Simulation summary

compound  case  theory  remark  Hirshfeld-partitioned spin magnetization on In [μ_B]  N↑ − N↓ [μ_B]
one In atom on free-standing pristine monolayer 1H-MoS2, at 6% biaxial tension  where it lands  r2SCAN+rVV10  the spin state depends on the k-mesh  0.00  1